First-principles data

* tetragonal magnesium fluoride, Cuᵢ center: hybrid DFT (HSE06) (2+/+) charge transition level above the VBM 3.48 eV, (2+/+) charge transition level below the CBM 5.99 eV, (+/0) charge transition level above the VBM 7.84 eV, (+/0) charge transition level below the CBM 1.64 eV, (0/-) charge transition level above the VBM 7.89 eV, (0/-) charge transition level below the CBM 1.59 eV
* (010)-oriented Re₃S₄Br surface (P2₁/c), S-terminated, with S and ReBr beneath: DFT (r2SCAN) lowest empty surface level below the bottom of the conduction band 0.38 eV, direction-averaged surface stress (tensile positive) 0.1 N/m